DFT results

Si₀.₅Ge₀.₅ (100) (2×1) dimer-reconstructed surface, one H per dimer atom, partly Cl-substituted (4.9 Cl/nm² in place of H), recoil ejection of GeCl from the surface, kick along the outward normal to the group GeCl as a whole, which has 2 Ge-Si and 1 Ge-Ge bonds to the surface and whose Ge lies 2.10 Å below the highest atom, 1.22 nm² cell at 0 K, one trajectory after a recoil of 7.221 eV | r²SCAN molecular dynamics | magnetization integrated over the atomic spheres of the GeCl at 16.19 fs: 0.00 μB | magnetization integrated over the atomic spheres of the GeCl at 31.59 fs: 0.00 μB | magnetization integrated over the atomic spheres of the GeCl at 51.39 fs: 0.00 μB | magnetization integrated over the atomic spheres of the GeCl at 75.59 fs: 0.09 μB | magnetization integrated over the atomic spheres of the GeCl at 104.19 fs: 0.00 μB | magnetization integrated over the atomic spheres of the GeCl at 139.39 fs: 0.00 μB